Relaxed structures from a DFT study of interstitial B at the coincidence interface of C54 TiSi2(001) with N-terminated TiN(111)

They can include metastable forms and reference structures, such as a clean host or a free molecule. Learned potentials proposed many of the starting structures, and made any amorphous part.

A periodic cell (BN76Si80Ti97), relaxed in r2SCAN with the first 59 atoms held:
254
Lattice="11.873 4.1324 0 2.3153 12.3972 0 0.3063 0.0938 21.0042" pbc="T T T"
Ti 1.578 0.713 17.341
Ti 7.681 5.336 17.333
Ti 9.275 7.725 17.336
Ti 6.421 7.929 17.324
Ti 3.5 8.15 17.324
Ti 5.175 10.5 17.3
Ti 6.746 12.921 17.267
Ti 6.043 2.951 17.36
Ti 3.167 3.127 17.389
Ti 10.599 5.1 17.385
Ti 4.798 5.538 17.368
Ti 1.856 5.755 17.435
Ti 12.162 7.48 17.368
Ti 10.864 10.109 17.398
Ti 7.993 10.312 17.367
Ti 2.295 10.737 17.427
Ti 12.488 12.507 17.434
Ti 9.603 12.75 17.401
Ti 11.27 15.127 17.386
N 4.554 2.164 18.408
N 10.671 6.753 18.432
N 7.794 7.007 18.414
N 2.052 7.411 18.446
N 1.678 2.338 18.463
N 6.182 4.607 18.523
N 6.521 9.55 18.486
N 5.36 12.186 18.52
N 9.073 4.479 18.644
N 9.327 9.389 18.632
N 3.772 9.729 18.599
N 10.901 11.841 18.568
N 8.017 12.063 18.587
N 9.78 14.42 18.577
N 14.333 16.489 18.624
N 12.162 9.112 18.674
N 12.675 14.261 18.685
N 3.288 4.793 19.037
N 4.884 7.175 19.005
Ti 4.228 11.303 19.947
Si 6.691 12.444 19.869
Si 4.202 8.616 19.964
Ti 9.151 11.1 19.983
Si 9.044 5.598 20.117
Ti 6.818 7.095 20.14
Ti 11.35 15.359 20.13
Si 1.913 1.937 20.195
Ti 4.386 2.995 20.168
Si 6.701 4.378 20.225
Si 4.327 5.831 20.167
Ti 11.506 7.205 20.189
Si 9.211 8.439 20.199
Si 6.61 9.917 20.213
Si 9.079 14.273 20.209
Si 11.72 4.642 20.271
Ti 1.909 7.104 20.342
Si 11.635 9.757 20.302
Si 11.436 12.152 20.262
Si 13.279 13.705 20.264
Si 2.072 4.324 20.4
Ti 2.788 9.052 1.193
Si 7.551 11.799 1.211
Ti 5.232 13.231 1.182
Ti 9.973 4.934 1.282
Ti 5.224 4.976 1.295
Si 5.189 7.699 1.289
Ti 7.584 9.057 1.255
Si 5.203 10.559 1.269
Si 2.748 11.761 1.275
Ti 9.931 13.185 1.271
Si 12.34 14.657 1.345
Si 5.266 2.242 1.392
Si 0.544 2.252 1.409
Si 7.547 3.531 1.368
Si 2.89 3.589 1.388
Si 2.921 6.317 1.363
Si 7.681 6.34 1.355
Si 9.938 7.651 1.382
Si 9.978 10.424 1.351
Ti 12.392 9.081 1.456
Si 12.271 11.757 1.512
Ti 0.486 0.784 3.45
Si 2.837 2.188 3.402
Si 5.264 6.367 3.445
Si 2.79 7.693 3.431
Si 7.606 7.657 3.432
Ti 5.207 9.091 3.385
Si 2.89 10.457 3.409
Si 7.61 10.489 3.39
Si 5.176 11.84 3.392
Ti 7.56 13.189 3.434
Si 5.166 3.557 3.492
Si 9.901 3.56 3.484
Ti 7.583 4.935 3.511
Ti 2.846 4.954 3.511
Si 10.015 6.34 3.469
Si 12.319 7.655 3.527
Ti 9.993 9.057 3.505
Si 9.94 11.782 3.487
Ti 12.316 13.234 3.521
Si 9.952 14.6 3.494
Si 12.394 10.485 3.588
Si 4.023 1.673 5.429
Si 11.075 5.455 5.536
Si 6.449 8.366 5.466
Si 4.021 9.747 5.54
Si 8.736 9.792 5.53
Si 4.009 12.455 5.502
Si 8.791 4.242 5.644
Si 6.293 5.575 5.634
Ti 4.042 7.059 5.589
Si 1.809 8.508 5.602
Si 11.257 8.467 5.634
Ti 6.42 11.239 5.578
Si 8.779 12.575 5.608
Ti 13.511 15.23 5.583
Ti 1.607 2.849 5.654
Ti 6.374 2.909 5.71
Si 4.001 4.267 5.712
Si 1.641 5.538 5.651
Ti 8.81 6.978 5.656
Si 11.084 13.855 5.679
Ti 11.152 11.078 5.753
Si 10.905 6.908 7.48
Si 6.301 9.624 7.475
Si 5.732 13.168 7.474
Si 8.452 8.515 7.595
Si 13.154 11.33 7.614
Si 11.183 4.135 7.677
Ti 6.354 7.056 7.709
Ti 8.746 11.07 7.688
Ti 4.042 11.191 7.674
Si 2.211 3.994 7.83
Si 3.64 6.075 7.838
Si 4.204 8.541 7.819
Si 11.017 12.539 7.825
Si 8.849 13.793 7.821
Ti 11.101 15.248 7.833
Si 4.645 2.95 7.858
Si 6.577 4.45 7.906
Si 8.707 5.521 7.856
Si 13.45 14.023 7.869
Si 11.328 9.618 8.041
B 6.416 11.445 8.146
Si 1.259 1.518 8.185
Si 9.474 9.432 9.512
Si 8.124 7.045 9.552
Si 3.253 9.71 9.579
Ti 1.88 5.774 9.837
Si 7.332 10.906 9.842
Ti 10.515 5.154 9.907
Ti 12.152 7.539 9.864
Si 5.774 8.196 9.859
Ti 6.107 2.927 10.02
Ti 3.19 3.05 10.005
Ti 4.952 5.531 9.974
Si 3.886 12.206 9.998
Ti 12.543 12.612 9.963
Ti 9.654 12.66 9.994
Si 11.325 15.171 10.279
N 6.547 9.553 10.782
N 3.336 4.831 11.016
N 4.589 2.212 11.139
N 12.015 4.174 11.052
N 10.727 6.761 11.092
N 4.999 7.233 11.12
N 1.991 7.425 11.091
N 12.332 9.148 11.129
N 11.026 11.818 11.149
N 8.086 11.918 11.101
N 1.691 2.478 11.169
N 9.135 4.303 11.202
N 6.22 4.58 11.168
N 7.853 6.981 11.242
N 9.427 9.371 11.228
N 5.15 12.197 11.199
N 12.551 14.217 11.21
N 9.841 14.397 11.16
N 3.605 9.791 11.278
Ti 3.077 1.488 12.317
Ti 12.143 5.85 12.345
Ti 9.267 6.03 12.325
Ti 3.359 6.509 12.262
Ti 10.851 8.407 12.298
Ti 12.337 10.817 12.297
Ti 8.209 13.656 12.333
Ti 7.536 3.688 12.411
Ti 4.666 3.915 12.403
Ti 1.867 4.138 12.362
Ti 6.345 6.219 12.384
Ti 7.933 8.651 12.364
Ti 4.987 8.864 12.404
Ti 2.105 9.042 12.367
Ti 9.553 11.044 12.37
Ti 6.581 11.308 12.359
Ti 3.723 11.46 12.466
Ti 11.096 13.427 12.48
Ti 12.834 15.805 12.457
N 1.573 0.764 13.642
N 6.058 2.931 13.621
N 3.178 3.155 13.631
N 10.605 5.106 13.614
N 7.719 5.318 13.629
N 4.788 5.556 13.612
N 1.913 5.779 13.613
N 12.2 7.515 13.607
N 9.309 7.711 13.594
N 6.415 7.925 13.593
N 3.514 8.13 13.608
N 10.903 10.091 13.629
N 8.012 10.315 13.582
N 5.139 10.522 13.616
N 12.502 12.475 13.646
N 9.61 12.71 13.639
N 6.741 12.936 13.606
N 2.257 10.716 13.674
N 11.277 15.112 13.673
Ti 4.563 2.224 14.849
Ti 7.775 6.979 14.841
Ti 4.921 7.189 14.838
Ti 8.145 11.959 14.831
Ti 5.243 12.187 14.84
Ti 1.677 2.439 14.876
Ti 11.929 4.158 14.92
Ti 9.08 4.38 14.879
Ti 6.183 4.59 14.917
Ti 3.31 4.828 14.899
Ti 10.673 6.764 14.866
Ti 2.03 7.397 14.914
Ti 12.287 9.165 14.877
Ti 9.402 9.387 14.853
Ti 6.517 9.582 14.853
Ti 3.635 9.818 14.874
Ti 11.019 11.768 14.931
Ti 12.654 14.155 14.917
Ti 9.771 14.384 14.887
N 3.06 1.49 16.079
N 7.576 3.647 16.123
N 4.668 3.879 16.126
N 1.799 4.102 16.134
N 12.069 5.823 16.114
N 9.188 6.047 16.117
N 6.274 6.252 16.113
N 3.404 6.469 16.148
N 10.788 8.457 16.108
N 7.894 8.651 16.08
N 5.023 8.841 16.077
N 9.5 11.055 16.146
N 6.644 11.249 16.053
N 3.768 11.46 16.13
N 8.26 13.668 16.083
N 2.135 9.073 16.155
N 12.396 10.826 16.166
N 11.13 13.447 16.159
N 12.771 15.819 16.156

A periodic cell (BN76Si80Ti97), relaxed in r2SCAN with the first 59 atoms held:
254
Lattice="11.873 4.1324 0 2.3153 12.3972 0 0.3063 0.0938 21.0042" pbc="T T T"
Ti 1.578 0.713 17.341
Ti 7.681 5.336 17.333
Ti 9.275 7.725 17.336
Ti 6.421 7.929 17.324
Ti 3.5 8.15 17.324
Ti 5.175 10.5 17.3
Ti 6.746 12.921 17.267
Ti 6.043 2.951 17.36
Ti 3.167 3.127 17.389
Ti 10.599 5.1 17.385
Ti 4.798 5.538 17.368
Ti 1.856 5.755 17.435
Ti 12.162 7.48 17.368
Ti 10.864 10.109 17.398
Ti 7.993 10.312 17.367
Ti 2.295 10.737 17.427
Ti 12.488 12.507 17.434
Ti 9.603 12.75 17.401
Ti 11.27 15.127 17.386
N 4.554 2.164 18.408
N 10.671 6.753 18.432
N 7.794 7.007 18.414
N 2.052 7.411 18.446
N 1.678 2.338 18.463
N 6.182 4.607 18.523
N 6.521 9.55 18.486
N 5.36 12.186 18.52
N 9.073 4.479 18.644
N 9.327 9.389 18.632
N 3.772 9.729 18.599
N 10.901 11.841 18.568
N 8.017 12.063 18.587
N 9.78 14.42 18.577
N 14.333 16.489 18.624
N 12.162 9.112 18.674
N 12.675 14.261 18.685
N 3.288 4.793 19.037
N 4.884 7.175 19.005
Ti 4.228 11.303 19.947
Si 6.691 12.444 19.869
Si 4.202 8.616 19.964
Ti 9.151 11.1 19.983
Si 9.044 5.598 20.117
Ti 6.818 7.095 20.14
Ti 11.35 15.359 20.13
Si 1.913 1.937 20.195
Ti 4.386 2.995 20.168
Si 6.701 4.378 20.225
Si 4.327 5.831 20.167
Ti 11.506 7.205 20.189
Si 9.211 8.439 20.199
Si 6.61 9.917 20.213
Si 9.079 14.273 20.209
Si 11.72 4.642 20.271
Ti 1.909 7.104 20.342
Si 11.635 9.757 20.302
Si 11.436 12.152 20.262
Si 13.279 13.705 20.264
Si 2.072 4.324 20.4
Ti 2.796 9.073 1.194
Ti 7.591 9.077 1.243
Si 7.56 11.834 1.206
Ti 5.247 13.265 1.166
Ti 5.235 5.006 1.303
Ti 9.982 4.963 1.28
Si 5.195 7.722 1.297
Si 9.977 10.458 1.331
Si 5.212 10.583 1.257
Si 2.765 11.783 1.261
Ti 9.944 13.218 1.266
Si 12.346 14.69 1.328
Si 0.558 2.291 1.394
Si 5.277 2.27 1.394
Si 2.896 3.61 1.397
Si 7.554 3.565 1.366
Si 2.933 6.342 1.367
Si 7.684 6.372 1.365
Si 9.943 7.668 1.373
Ti 12.402 9.113 1.447
Si 12.285 11.785 1.5
Si 7.637 10.514 3.344
Si 5.152 11.882 3.346
Ti 0.49 0.823 3.405
Si 2.902 2.21 3.421
Si 2.81 7.72 3.444
Ti 5.222 9.135 3.385
Si 2.887 10.498 3.396
Ti 7.562 13.225 3.445
Si 5.186 3.584 3.5
Si 9.905 3.586 3.471
Ti 2.837 4.991 3.518
Ti 7.589 4.974 3.509
Si 5.26 6.414 3.477
Si 9.998 6.368 3.467
Si 7.577 7.698 3.451
Si 12.278 7.703 3.504
Ti 9.976 9.097 3.466
Si 9.954 11.824 3.476
Ti 12.31 13.278 3.481
Si 9.957 14.646 3.487
Si 12.385 10.53 3.565
Ti 6.43 11.249 5.448
Ti 1.646 2.931 5.545
Si 11.151 5.538 5.518
Si 6.457 8.479 5.523
Si 1.81 8.635 5.515
Si 4.034 9.847 5.519
Si 8.768 9.856 5.527
Si 4.08 12.606 5.49
Si 3.996 1.551 5.605
Si 8.823 4.304 5.633
Si 1.554 5.547 5.637
Si 6.328 5.629 5.634
Ti 8.82 7.046 5.65
Si 11.185 8.571 5.61
Si 8.819 12.613 5.588
Ti 13.533 15.311 5.573
Ti 6.39 2.94 5.713
Si 4.033 4.303 5.674
Ti 4.027 7.121 5.678
Ti 11.172 11.168 5.718
Si 11.111 13.921 5.652
Si 11.157 6.985 7.411
Si 1.79 7.257 7.438
Si 6.323 9.908 7.541
Si 11.153 4.204 7.65
Si 8.403 8.604 7.6
Si 2.223 1.65 7.652
Ti 6.358 7.099 7.704
Ti 8.684 11.145 7.706
Ti 3.972 11.314 7.658
Si 1.767 4.072 7.822
Si 8.827 5.604 7.835
Si 3.798 5.748 7.79
Si 6.362 12.373 7.767
Si 11.018 12.656 7.77
Si 8.784 13.819 7.832
Si 13.456 14.056 7.848
Ti 11.143 15.309 7.831
Si 4.685 3.149 7.851
Si 6.691 4.498 7.913
Si 4.314 8.667 7.853
Si 11.445 10.333 8.312
B 0.706 0.967 8.746
Si 8.124 7.052 9.539
Si 9.6 9.387 9.479
Si 3.242 9.759 9.596
Ti 1.863 5.772 9.824
Si 7.397 10.862 9.833
Ti 12.194 7.406 9.913
Si 5.768 8.208 9.857
Ti 12.583 12.535 9.884
Ti 6.129 2.917 10.019
Ti 3.222 3.086 9.976
Ti 10.57 5.104 9.96
Ti 4.995 5.527 9.982
Ti 9.67 12.636 9.993
Si 3.768 12.175 10.098
Si 11.344 15.143 10.289
N 6.549 9.559 10.78
N 3.351 4.824 11.013
N 4.587 2.206 11.119
N 10.726 6.709 11.113
N 5.008 7.234 11.118
N 2.004 7.402 11.088
N 12.341 9.097 11.108
N 8.091 11.91 11.104
N 1.708 2.444 11.151
N 9.135 4.267 11.231
N 6.233 4.565 11.174
N 7.866 6.967 11.232
N 9.424 9.364 11.205
N 11.025 11.813 11.172
N 5.116 12.181 11.208
N 12.544 14.176 11.215
N 9.845 14.377 11.159
N 14.272 16.488 11.238
N 3.61 9.779 11.306
Ti 3.079 1.472 12.297
Ti 9.263 6.009 12.339
Ti 3.368 6.492 12.256
Ti 10.852 8.387 12.289
Ti 12.338 10.789 12.287
Ti 8.202 13.642 12.33
Ti 7.535 3.667 12.422
Ti 4.675 3.902 12.404
Ti 1.873 4.121 12.36
Ti 12.145 5.829 12.396
Ti 6.352 6.211 12.387
Ti 7.942 8.635 12.357
Ti 4.987 8.844 12.41
Ti 2.094 9.018 12.351
Ti 9.547 11.018 12.371
Ti 6.584 11.294 12.35
Ti 3.734 11.426 12.53
Ti 11.092 13.406 12.481
Ti 12.817 15.777 12.495
N 6.056 2.916 13.623
N 3.18 3.142 13.626
N 10.601 5.091 13.637
N 7.717 5.305 13.636
N 4.79 5.546 13.608
N 1.915 5.767 13.605
N 12.202 7.506 13.61
N 9.311 7.7 13.592
N 6.421 7.914 13.595
N 3.514 8.116 13.607
N 10.906 10.077 13.621
N 8.012 10.303 13.577
N 5.15 10.503 13.63
N 12.501 12.456 13.643
N 9.608 12.694 13.639
N 6.741 12.922 13.604
N 1.58 0.753 13.662
N 2.251 10.69 13.693
N 11.264 15.088 13.691
Ti 4.561 2.215 14.842
Ti 7.777 6.97 14.842
Ti 4.924 7.176 14.841
Ti 9.403 9.381 14.849
Ti 6.52 9.576 14.849
Ti 8.146 11.95 14.831
Ti 5.248 12.18 14.848
Ti 1.681 2.434 14.882
Ti 11.929 4.144 14.935
Ti 9.077 4.365 14.89
Ti 6.18 4.583 14.915
Ti 3.309 4.822 14.896
Ti 10.67 6.759 14.873
Ti 2.031 7.384 14.91
Ti 12.287 9.154 14.874
Ti 3.637 9.799 14.895
Ti 11.019 11.758 14.931
Ti 12.651 14.136 14.933
Ti 9.765 14.374 14.894
N 3.061 1.487 16.081
N 7.572 3.642 16.127
N 4.667 3.875 16.125
N 1.799 4.099 16.134
N 12.069 5.82 16.116
N 9.188 6.042 16.12
N 6.276 6.246 16.114
N 3.405 6.464 16.148
N 10.787 8.453 16.108
N 7.896 8.645 16.08
N 5.03 8.832 16.083
N 9.5 11.049 16.145
N 6.646 11.242 16.057
N 3.771 11.453 16.137
N 8.255 13.661 16.083
N 2.134 9.062 16.159
N 12.397 10.82 16.165
N 11.124 13.439 16.162
N 12.77 15.811 16.163

A periodic cell (BN76Si80Ti97), relaxed in r2SCAN with the first 59 atoms held:
254
Lattice="11.873 4.1324 0 2.3153 12.3972 0 0.3063 0.0938 21.0042" pbc="T T T"
Ti 1.578 0.713 17.341
Ti 7.681 5.336 17.333
Ti 9.275 7.725 17.336
Ti 6.421 7.929 17.324
Ti 3.5 8.15 17.324
Ti 5.175 10.5 17.3
Ti 6.746 12.921 17.267
Ti 6.043 2.951 17.36
Ti 3.167 3.127 17.389
Ti 10.599 5.1 17.385
Ti 4.798 5.538 17.368
Ti 1.856 5.755 17.435
Ti 12.162 7.48 17.368
Ti 10.864 10.109 17.398
Ti 7.993 10.312 17.367
Ti 2.295 10.737 17.427
Ti 12.488 12.507 17.434
Ti 9.603 12.75 17.401
Ti 11.27 15.127 17.386
N 4.554 2.164 18.408
N 10.671 6.753 18.432
N 7.794 7.007 18.414
N 2.052 7.411 18.446
N 1.678 2.338 18.463
N 6.182 4.607 18.523
N 6.521 9.55 18.486
N 5.36 12.186 18.52
N 9.073 4.479 18.644
N 9.327 9.389 18.632
N 3.772 9.729 18.599
N 10.901 11.841 18.568
N 8.017 12.063 18.587
N 9.78 14.42 18.577
N 14.333 16.489 18.624
N 12.162 9.112 18.674
N 12.675 14.261 18.685
N 3.288 4.793 19.037
N 4.884 7.175 19.005
Ti 4.228 11.303 19.947
Si 6.691 12.444 19.869
Si 4.202 8.616 19.964
Ti 9.151 11.1 19.983
Si 9.044 5.598 20.117
Ti 6.818 7.095 20.14
Ti 11.35 15.359 20.13
Si 1.913 1.937 20.195
Ti 4.386 2.995 20.168
Si 6.701 4.378 20.225
Si 4.327 5.831 20.167
Ti 11.506 7.205 20.189
Si 9.211 8.439 20.199
Si 6.61 9.917 20.213
Si 9.079 14.273 20.209
Si 11.72 4.642 20.271
Ti 1.909 7.104 20.342
Si 11.635 9.757 20.302
Si 11.436 12.152 20.262
Si 13.279 13.705 20.264
Si 2.072 4.324 20.4
Ti 7.585 9.048 1.245
Ti 2.791 9.054 1.198
Si 7.561 11.8 1.207
Ti 5.244 13.24 1.171
Ti 9.977 4.936 1.284
Ti 5.228 4.983 1.304
Si 5.193 7.701 1.296
Si 9.971 10.37 1.294
Si 5.207 10.566 1.267
Si 2.759 11.77 1.274
Ti 9.942 13.193 1.253
Si 12.347 14.674 1.332
Si 0.552 2.255 1.416
Si 5.273 2.251 1.391
Si 7.547 3.543 1.365
Si 2.892 3.601 1.389
Si 2.927 6.316 1.365
Si 7.68 6.338 1.36
Si 9.934 7.627 1.38
Ti 12.395 9.074 1.458
Si 12.287 11.748 1.501
Si 2.851 2.207 3.39
Si 2.814 7.695 3.433
Si 7.601 7.657 3.444
Ti 5.23 9.108 3.388
Si 2.892 10.474 3.407
Si 7.65 10.477 3.365
Si 10.033 11.714 3.369
Si 5.162 11.854 3.374
Ti 7.565 13.189 3.412
Ti 0.5 0.788 3.453
Si 5.174 3.546 3.511
Si 9.908 3.555 3.485
Ti 7.592 4.939 3.512
Ti 2.856 4.958 3.529
Si 10.021 6.331 3.482
Si 5.269 6.382 3.47
Ti 10.004 9.045 3.479
Ti 12.313 13.246 3.479
Si 9.956 14.61 3.479
Si 12.303 7.658 3.552
Si 12.42 10.481 3.581
Si 9.044 12.446 5.396
Si 3.876 1.635 5.502
Si 6.461 8.41 5.495
Si 1.815 8.595 5.512
Si 4.035 9.789 5.519
Si 8.779 9.779 5.527
Ti 6.463 11.244 5.494
Si 8.807 4.253 5.636
Si 11.124 5.474 5.563
Si 6.315 5.575 5.638
Ti 4.031 7.085 5.647
Si 4.098 12.555 5.556
Ti 13.53 15.274 5.604
Ti 1.633 2.835 5.659
Ti 6.335 2.837 5.737
Si 4.039 4.255 5.703
Si 1.58 5.467 5.668
Ti 8.823 7.002 5.666
Si 11.204 8.503 5.669
Ti 11.189 11.108 5.731
Si 11.123 13.883 5.658
B 7.564 13.035 6.603
Si 1.739 7.224 7.438
Si 11.132 6.877 7.497
Si 6.328 9.787 7.496
Si 8.437 8.574 7.633
Ti 3.996 11.189 7.644
Si 11.239 4.165 7.735
Ti 6.389 7.086 7.703
Ti 8.695 11.146 7.68
Si 8.826 5.574 7.836
Si 3.835 5.887 7.811
Si 10.992 12.627 7.773
Ti 11.118 15.267 7.825
Si 1.847 3.96 7.914
Si 6.718 4.477 7.912
Si 4.3 8.596 7.87
Si 13.437 14.011 7.856
Si 2.205 1.462 7.985
Si 4.572 3.486 8.013
Si 6.299 12.191 8.048
Si 8.808 13.915 7.967
Si 11.453 10.29 8.329
Si 9.61 9.38 9.5
Si 8.096 7.025 9.552
Si 3.232 9.759 9.577
Ti 1.888 5.803 9.835
Si 7.418 10.881 9.844
Si 5.768 8.197 9.857
Si 3.89 12.29 9.928
Ti 12.568 12.542 9.893
Ti 3.167 3.028 10.018
Ti 10.481 5.113 9.96
Ti 4.971 5.491 9.965
Ti 12.121 7.568 9.974
Ti 9.671 12.64 10.013
Ti 6.1 2.926 10.057
Si 11.328 15.139 10.282
N 6.544 9.572 10.765
N 12.016 4.201 11.024
N 3.334 4.827 11.031
N 10.697 6.743 11.12
N 5.002 7.239 11.118
N 2.004 7.423 11.09
N 12.328 9.144 11.137
N 8.102 11.918 11.122
N 4.579 2.207 11.15
N 1.647 2.481 11.175
N 9.115 4.288 11.206
N 6.221 4.575 11.191
N 7.848 6.98 11.243
N 9.406 9.385 11.221
N 11.028 11.823 11.19
N 5.133 12.216 11.181
N 12.543 14.193 11.209
N 9.841 14.386 11.172
N 3.602 9.798 11.272
Ti 3.064 1.494 12.33
Ti 9.253 6.032 12.347
Ti 3.364 6.512 12.26
Ti 10.824 8.412 12.33
Ti 2.095 9.04 12.347
Ti 12.342 10.807 12.305
Ti 6.561 11.32 12.338
Ti 8.203 13.647 12.348
Ti 7.541 3.683 12.426
Ti 4.661 3.913 12.416
Ti 1.862 4.138 12.381
Ti 12.122 5.855 12.37
Ti 6.335 6.217 12.382
Ti 7.925 8.657 12.357
Ti 4.979 8.871 12.398
Ti 9.548 11.033 12.384
Ti 3.712 11.475 12.429
Ti 11.1 13.423 12.489
Ti 12.83 15.804 12.46
N 1.563 0.762 13.644
N 6.055 2.928 13.628
N 3.171 3.153 13.639
N 10.595 5.101 13.624
N 7.708 5.319 13.64
N 4.784 5.558 13.615
N 1.912 5.782 13.618
N 12.193 7.517 13.619
N 9.297 7.713 13.602
N 6.408 7.929 13.592
N 3.511 8.134 13.6
N 10.903 10.094 13.64
N 8.001 10.317 13.58
N 5.13 10.528 13.604
N 12.504 12.477 13.649
N 9.61 12.708 13.645
N 6.733 12.935 13.608
N 2.257 10.715 13.666
N 11.277 15.109 13.679
Ti 7.77 6.983 14.844
Ti 4.917 7.192 14.839
Ti 8.139 11.959 14.834
Ti 5.24 12.186 14.833
Ti 4.557 2.224 14.851
Ti 1.673 2.439 14.885
Ti 11.925 4.154 14.92
Ti 9.077 4.375 14.885
Ti 6.177 4.591 14.92
Ti 3.305 4.828 14.898
Ti 10.669 6.762 14.872
Ti 2.03 7.4 14.913
Ti 12.284 9.165 14.887
Ti 9.397 9.387 14.859
Ti 6.517 9.588 14.854
Ti 3.633 9.821 14.865
Ti 11.017 11.77 14.936
Ti 12.654 14.159 14.919
Ti 9.766 14.385 14.895
N 3.057 1.488 16.08
N 7.573 3.649 16.127
N 4.665 3.879 16.129
N 1.797 4.102 16.137
N 12.066 5.821 16.116
N 9.184 6.046 16.12
N 6.272 6.253 16.114
N 3.402 6.47 16.148
N 10.785 8.456 16.111
N 7.891 8.652 16.08
N 5.021 8.844 16.075
N 9.498 11.055 16.147
N 6.64 11.251 16.054
N 3.768 11.46 16.128
N 8.257 13.668 16.084
N 2.135 9.073 16.154
N 12.396 10.828 16.168
N 11.13 13.448 16.16
N 12.771 15.82 16.158
